Relaxed structures from a DFT study of the aqueous cleavage of the Si-Cl bond of SiH3-Cl by F⁻; 3 further explicit waters

They can include metastable forms and fragments. Learned potentials proposed many of the starting structures.

An intermediate (1 Cl, 1 F, 9 H, 3 O and 1 Si atoms, charge -1, singlet), relaxed in B3LYP-D4 in a continuum of water:
15
pbc="F F F"
Si 0.489 1.545 0.712
Cl 1.202 2.029 2.876
F -0.794 -1.147 -1.434
O -2.3 -1.652 0.686
O -0.188 1.173 -1.088
O 1.482 -2.298 -0.706
H -0.785 1.006 1.218
H 0.62 2.959 0.317
H 1.629 0.632 0.507
H -2.1 -0.921 1.29
H -1.741 -1.467 -0.111
H 0.381 1.462 -1.82
H -0.455 0.168 -1.276
H 0.629 -1.877 -0.981
H 1.931 -1.611 -0.191
